Formula  Space group  Functional  Enthalpy of formation [eV/atom]
CdMg3Sb8  C222, orthorhombic  r²SCAN+rVV10  -0.19
Li3Ca2N2  R-3m  r2SCAN meta-GGA  -0.58